crystal; symmetry; system; measured; method; remark; calculated band-gap energy [eV]
(010) C6Nb2Ta3V surface; C2/m; 14.0 Å thick layer; -; HSE06 hybrid DFT; -; 0.00
(110) wolframite-type O4ScTa surface; -; 11.0 Å thick layer; -; TASK; -; 4.45
BaPdSn3; I4mm; (100) surface, 7.3 Å film; -; HSE06 hybrid DFT; -; 0.00
NbPtS3Te; Pm; -; -; HSE06+D3(BJ); -; 0.00
(100) Ca2Pt2Sn surface; Immm; 6.7 Å thick layer; -; N12; -; 0.00
Ag5Na7O16Sb4; P2; -; -; HSE06 hybrid DFT; -; 1.98
(10-10) HfInIr surface; P-62m; 15.5 Å thick layer; -; HSEsol; -; 0.00
(001) cubic CaF6Zr surface; Fm-3m; 12.8 Å thick layer; -; GGA-PBEsol; -; 6.61
Bi2SeTe2; P2_1/m; -; Bi2SeTe2 (R-3m): band gap = 0.3 eV; SCAN; -; 0.44
(010) BiCuMnSe3 surface; P2_1/m; 3.9 Å thick layer; -; PBEsol+DMFT; not the ground state; 1.60
Ti2RhSi2; P4/mbm; -; -; optB86b-vdW; -; 0.00
Bi4SbY5; Immm; -; -; SG4; -; 0.00
(11-20) AuCoIn3 surface; P3m1; 9.0 Å thick layer; -; HSE06 hybrid DFT; -; 0.00
PtS10Sn4; C2/m; nanosheet, 2L; -; HSE06+D3(BJ); doubtful: differences from other cells or methods may come from unequal k-meshes, smearings or other settings; 2.42
V2S3; R-3c; (11-20) surface, 5.6 Å film; -; HSE06 hybrid DFT; -; 0.00
Ag3Pt; I4/mmm; -; -; r2SCAN meta-GGA; -; 0.00
I2In; -; slab model of the (001) surface, ≈11 Å thick, I → Br substitution at the outermost I sites; -; HSE06 hybrid DFT; -; 2.66
(101) H2Hf2Pd surface; I4/mmm; 6.1 Å thick layer; -; GGA-PBEsol; -; 0.00
(100) CNO2Sc4 surface; I4/mmm; 4.5 Å thick layer; -; GGA-PBEsol; -; 0.00
(10-11) ilmenite-type Cl3MnNa surface; -; 5.4 Å thick layer; -; HSE06 hybrid DFT; -; 4.85
NbMo2; I4/mmm; (110) surface, 6.7 Å film; -; r2SCAN meta-GGA; -; 0.00
FeIr4Rh3; C2/m; (010) surface, 4.0 Å film; -; PBEsol+DMFT; -; 0.00
AuBiTe3; Cmc2_1; -; -; HSE06 hybrid DFT; -; 0.57
Nb4B2SnS; P-6m2; (11-20) surface, 6.6 Å film; -; r2SCAN+SOC; -; 0.00
Hg6TeSSe4; Cm; -; -; r2SCAN meta-GGA; -; 0.00
Rb2ZnGe; Cmcm; -; -; HSE06 hybrid DFT; -; 0.77
Nb5Ru3; P4/mmm; (110) surface, 11.2 Å film; -; r2SCAN+SOC; -; 0.00
GaMg3Pd; Pmmn; -; -; HISS+SOC; -; 0.00
BaIn6Ir4; I-42m; -; -; GGA-PBEsol; -; 0.00
CoNi5; Cmmm; (100) surface, 10.4 Å film; -; optB88-vdW; -; 0.00
Lu5ScSiZn5; Cmm2; -; -; GGA-PBEsol; -; 0.00
CsO2Tl; R-3m; -; -; HSE06 hybrid DFT; -; 2.14